Formula & Symmetry & Theory & Bulk modulus [GPa] \\
\hline
Ba4SiP & P4/mmm & HSE06 & 27 \\
AuBPAs & Pmm2 & PBEsol & 122 \\